DFT results

DD-PBE0 on HSE06 geometries predicts that a vacancy–vacancy defect pair (VO–VO) in baddeleyite-type HfO₂ (charge +1, spin 1/2, on the O site with 4 Hf at a mean 2.20 Å and the O site with 3 Hf at a mean 2.08 Å, about C1 symmetry, nucleus: Hf with 7 O at 2.04 to 2.25 Å, 3.39 Å from the atom with the most spin) (remark: hardly checked against measurements for such a metal; the orbital term is left out, and may be large; the isotropic part lacks core polarization) has a ¹⁷⁷Hf isotropic hyperfine parameter a_iso of 10.8 MHz and an axial part (A∥ − A_iso)/2 of the ¹⁷⁷Hf hyperfine tensor of 0.30 MHz.